Calculated properties

Cu2YLiP2 in P-3m1 was studied in r²SCAN, where its energy below which phonons contribute half of the electrical resistivity at 77 K equals 12 meV.

Within r²SCAN, PdBaSb2 in Cmcm is found to have an energy below which phonons contribute half of the electrical resistivity at 77 K of 8.4 meV.

Within r²SCAN, Zn2AuRhBa4 in P-6m2 is found to have an energy below which phonons contribute half of the electrical resistivity at 77 K of 7.1 meV.

Ru2LaP2 in I4/mmm was studied in r²SCAN, where its energy below which phonons contribute half of the electrical resistivity at 77 K equals 8.7 meV.

Within PBEsol + spin-orbit coupling, Au2Mg2Ba in I4/mmm is found to have an energy below which phonons contribute half of the electrical resistivity at 77 K of 7.5 meV.

SnPd2Y in Fm-3m was studied in PBEsol + spin-orbit coupling, where its energy below which phonons contribute half of the electrical resistivity at 77 K equals 3.7 meV.

Within PBEsol + spin-orbit coupling, Cu3Au-type InPt3 is found to have an energy below which phonons contribute half of the electrical resistivity at 77 K of 11 meV.

Mo8P5 in Pm was studied in r²SCAN, where its energy below which phonons contribute half of the electrical resistivity at 77 K equals 13 meV.